Computed values

* hexagonal ordered ReSe₁.₅Te₀.₅ (#187): r2SCAN+rVV10 lowest optical phonon at the zone centre (negative if imaginary) 15.23 cm⁻¹
* B8 barium oxide, -1.2% uniaxial deformation along [11̄00]: B3LYP lowest optical phonon at the zone centre (negative if imaginary) 73.76 cm⁻¹
* AgAuSe2 (C2/m): GGA-PBEsol lowest optical phonon at the zone centre (negative if imaginary) 47.55 cm⁻¹
* cubic Rb₂NaCaF₆ (#225), 9 GPa: HISS lowest optical phonon at the zone centre (negative if imaginary) -87.06 cm⁻¹
* orthorhombic Sc₂NiZn (#38), same cell size and shape as Y₂NiZn: HSE lowest optical phonon at the zone centre (negative if imaginary) 31.03 cm⁻¹
* rhombohedral LaCo₄Al₃ (#166): PET-OMat-S (machine-learned potential) lowest optical phonon at the zone centre (negative if imaginary) 85.17 cm⁻¹
* orthorhombic Ca₂Au₃Si (#25): PET-OMAD-S (machine-learned potential) lowest optical phonon at the zone centre (negative if imaginary) 47.07 cm⁻¹
* hexagonal BaMgPH (#186), biaxially strained by -3% in the (0001) plane: PET-OMAD-S+D3(BJ) (machine-learned potential) lowest optical phonon at the zone centre (negative if imaginary) 73.88 cm⁻¹